DFT results

* strontium magnesium zinc fluoride SrMgZn2F8 (No. 65), under biaxial strain of +2.4% in the (001) plane: DFT (PBEsol) static εr 10.0